| Formula | Case | Functional | Remark | Absolute vacuum-level difference between the two surfaces [eV] |
|---|---|---|---|---|
| a free-standing (101) film of 6 cation layers cut from tetragonal (P42/nmc) Hf0.5Zr0.5O2 | indexed on a 3.6 × 3.6 × 5.2 Å cell, Hf and Zr in alternate planes, with 2 H2O taken up on each face per 45 Å² cell | PBEsol on r2SCAN+rVV10 geometries | not checked against measurements; sensitive to the arrangement of H | 0.28 |
| isolated slab with 8 metal-atom layers built from bulk P21/c ZrO$_2$ in the (-101) orientation | with 3 adsorbed NH$_3$ per face in a 35 Å² surface unit cell | LDA on r2SCAN+rVV10 geometries | not checked against measurements; sensitive to the arrangement of H | 0.01 |